Calculated properties

LDA run on InGaNAs in R3m, -1% biaxial strain in the (0001) plane finished: density of states within about 0.2 eV of the Fermi energy = 0.120 states/eV per atom
PBE+D3(BJ) run on VPtTe₄ in P2/m, biaxially strained by -3% in the (100) plane finished: density of states within about 0.2 eV of the Fermi energy = 0.495 states/eV per atom, spin polarization P close to the Fermi level = 37.59 %, maximum local spin moment = 1.508 μB, E(ε) − E(0) = 13.22 meV per atom, average in-plane stress (tensile positive) = -2.786 GPa
PBE run on VW₃ in Cmmm, biaxially strained by +0.5% in the (001) plane finished: density of states within about 0.2 eV of the Fermi energy = 0.493 states/eV per atom, E(ε) − E(0) = 1.247 meV per atom, average in-plane stress (tensile positive) = 2.376 GPa
rVV10 run on GaB₂N₂Sb in Cm, at p = 4 GPa finished: density of states within about 0.2 eV of the Fermi energy = 0.320 states/eV per atom
rSCAN run on Li₃Ag₃Sn₂ in R3m, uniaxial strain ∥ [1-100]: -0.5% finished: density of states within about 0.2 eV of the Fermi energy = 0.242 states/eV per atom
vdW-DF run on Fe₄S₃Te in P4mm, biaxially strained by +1% in the (001) plane finished: density of states within about 0.2 eV of the Fermi energy = 0.617 states/eV per atom, maximum local spin moment = 0.003 μB
PBE+D3(BJ) run on MoTaSe4 in P-6m2 finished: density of states within about 0.2 eV of the Fermi energy = 0.441 states/eV per atom
PBEsol run on CsCl-type YZn, biaxially strained by -1% in the (111) plane finished: density of states within about 0.2 eV of the Fermi energy = 1.158 states/eV per atom, average band velocity magnitude at E_F = 2.835 10⁵ m/s, E(ε) − E(0) = 2.121 meV per atom, average in-plane stress (tensile positive) = -1.430 GPa